Calculated properties

YMnPt$_6$ in P4/mmm, no. 123
functional: DFT-r2SCAN
DOS at the Fermi level: 0.83 per eV per atom

Ca$_2$Ni$_4$ZnAs$_3$ in P-4m2, no. 115
functional: DFT-r2SCAN
Ni 3d electron count per atom (filled states): 9.0
mean energy of the filled nickel 3d states measured from the Fermi level: -1.98 eV
Zn 3d electron count per atom (filled states): 10
mean energy of the filled zinc 3d states measured from the Fermi level: -7.67 eV
As 4s electron count per atom (filled states): 1.7
mean energy of the filled arsenic 4s states measured from the Fermi level: -11.96 eV

Sc$_4$PS$_3$ in I4/mmm, no. 139
functional: DFT-r2SCAN
remark: metallic, and in good metals electrons carry most of the heat
B/G: 1.58
longitudinal wave velocity: 7.36 km s⁻¹
shear wave velocity: 4.31 km s⁻¹
average speed of sound: 4.78 km s⁻¹
Debye temperature T$_D$: 543 K
minimal lattice thermal conductivity (k$_{min}$): 1.3 W/(m·K)

Fr$_2$NaGa$_3$F$_{12}$ in R-3m, no. 166
functional: DFT-r2SCAN
V/N: 15.9 A^3/atom